Within HSE06 on r2SCAN geometries, a Ga atom (bonded to 5 O at 1.82 to 2.13 Å) in amorphous In-Ga-O with In:Ga = 1:5 (quenched sample no. 5, free of defects) (remark: such values missed their lab check; a learned potential made the glass) is found to have a NQCC C_Q for Ga-71 of -21.1 MHz.